First-principles data

| Crystal | Space group | System | Theory | Remark | Result | measured |
|---|---|---|---|---|---|---|
| InGaAl2Sb4 | P-42m | Ge substituting for In, 1 in 6 | DFT-HSE06 | - | energy of substitution 0.52 eV | - |
| CoPdNi₃ (112̄0) surface | No. 160 | 5.1-Å-thick slab | DFT-r2SCAN | - | vacuum work function 4.42 eV | - |
| Pt₄Cu (101) surface | No. 87 | 9.8-Å-thick slab | MACE-MPA-0 (machine-learned potential) | - | γ_surf 2.01 J m⁻² | - |
| Sc₂RuSn (110) surface | No. 123 | 9.1-Å-thick slab | DFT (LDA) | doubtful | D(E) averaged from about 0.2 eV below to about 0.2 eV above EF 0.867 states/eV per atom | - |
| LaZr₂CrN₄ | No. 11 | neutral Cr-site vacancy (V_Cr), 32 atoms per supercell, pure elements as reference | MACE-MPA-0 (machine-learned potential) | - | defect formation energy 0.31 eV | - |
| CrPdAu₂ | No. 123 | neutral Au on the Pd site (Au_Pd), 32 atoms per supercell, pure elements as reference | SevenNet-l3i5 (machine-learned potential) | - | defect formation energy 0.37 eV | - |
| Co2FeSi | Fm-3m | Pb substituting for Si, 1 in 8 | optB88-vdW | - | D(E) averaged from about 0.4 eV below to about 0.4 eV above EF 1.127 states/eV per atom; degree of spin polarisation around EF -64.88 %; net magnetic moment of the simulation cell (spin only) 41.87 μ_B; maximum spin magnetic moment on a single atom 2.718 μ_B | - |
| ordered Sn₀.₅Ge₀.₅Te | - | Sb on the Te site (Sb_Te) (5-fold site) in a sheet, 1 of 18 replaced | DFT-PBEsol | - | energy of substitution 0.76 eV | - |
| Ga₂Al₂PAs₃ | No. 8 | - | r2SCAN+D3(BJ)-ATM | - | computed width of the largest electronic gap close to EF 1.666 eV; computed E_LUMO − E_HOMO 1.666 eV | - |
| BaCu₂Si (101̄0) surface | No. 194 | 3.6-Å-thick slab | MGGAC | doubtful | D(E) averaged from about 0.2 eV below to about 0.2 eV above EF 0.391 states/eV per atom | - |
| BaAuGe (112̄0) surface | No. 187 | 11.1-Å-thick slab | DFT-PBEsol | - | vacuum work function 3.34 eV | - |
| Ca₂Cu₃Zn | No. 194 | - | MACE-MPA-0 (machine-learned potential) | without LO-TO splitting | top zone-centre optical mode 190 cm⁻¹ | - |
| CaHf4S8 | R-3m | Cr substituting for Hf (site 1 of 2), 1 in 8 | PBEsol+DMFT | - | largest persistent d-electron local moment in the paramagnet 3.666 μ_B; largest instantaneous d-shell magnetic moment 3.796 μ_B | - |
| LaYS₂ (112̄0) surface | No. 166 | 5.9-Å-thick slab | DFT-HSE06 | - | vacuum work function 2.24 eV | - |
| SnCl₂ (tin dichloride) | No. 12 | neutral Cl-site vacancy (V_Cl) (site 2 of 3), supercell size: 27 atoms, chemical potential limit: Cl-rich | SOGGA | doubtful: it includes the strain energy of another functional's geometry | defect formation energy 2.80 eV | - |
| rock-salt gallium monotelluride (001) surface | No. 225 | 8.7-Å-thick slab | DFT (LDA) | - | vacuum work function 5.07 eV | - |
| RhNiCuZn | F-43m | (110) surface, 8.2 Å film | r2SCAN+rVV10 | - | total magnetic moment per atom 0.21 μB per atom | - |
| NbW₃Mo₆ | No. 11 | - | SevenNet-l3i5 (machine-learned potential) | - | bulk modulus B0 260 GPa | - |
| Ti₃MoRh (001) surface | No. 63 | 8.8-Å-thick slab | HSE12s | doubtful: it includes the strain energy of another functional's geometry | γ_surf 2.35 J m⁻² | - |
| EuZnCuGa₂ | No. 24 | - | DFT-r2SCAN | - | total magnetic moment per atom 1.39 μB per atom | - |
| Ta₄Co₅ (100) surface | No. 139 | 16.0-Å-thick slab | EAM (force field) | - | γ_surf 2.27 J m⁻² | - |
| AsTe₂ (101̄0) surface | No. 164 | 14.3-Å-thick slab | HLE17 | - | vacuum work function 5.67 eV | - |
| SrH12O6Cl2 | P321 | Te substituting for Cl, 1 in 4 | DFT-HSE06 | doubtful: two programs disagree under PBEsol | length of lattice vector c 4.198 Å | - |
| Mg2GaAl2 | P2/m | (001) surface, 13.8 Å film | DFT-PBEsol | - | vacuum work function 4.19 eV | - |
| Ba₄AgGe (001) surface | No. 15 | 9.2-Å-thick slab | DFT-HSE06 | doubtful: it includes the strain energy of another functional's geometry | γ_surf 0.40 J m⁻² | - |
| La2Rh2Pd4B | P4/mmm | - | HISS | - | D(E) averaged from about 0.4 eV below to about 0.4 eV above EF 0.142 states/eV per atom | - |
| HfV₂SnS₈ | No. 6 | sheet, number of layers: 2 | r2SCAN+D3(BJ) | - | vacuum work function 6.32 eV | - |
| MgHgZnCdS₄ | No. 6 | - | r2SCAN-L | doubtful: it includes the strain energy of another functional's geometry | mixing enthalpy with respect to R3m MgHgZn₂S₄ and R3m MgHgCd₂S₄ -1.188 meV per atom | - |
| scheelite-type CaMoO4 | I41/a | - | DFT-HSE06 | - | lattice parameter along the a axis 5.241 Å; length of lattice vector c 11.46 Å | a = 5.225, c = 11.432 Å (powellite, synthetic, annealed at 1000 C) |
| Co3Si2Ge | P-3m1 | - | DFT (LDA) | doubtful: it includes the strain energy of another functional's geometry | mixing enthalpy with respect to Pm3̄m CoSi and Pm3̄m CoGe 27.64 meV per atom | - |
| CoO₈Cl₂ | No. 148 | sheet, number of layers: 2 | DFT (LDA) | - | ionization energy 7.21 eV | - |
| Sc2RhPd | P4/mmm | Li substituting for Pd, 1 in 8 | DFT-HSE06 | - | D(E) averaged from about 0.4 eV below to about 0.4 eV above EF 0.417 states/eV per atom | - |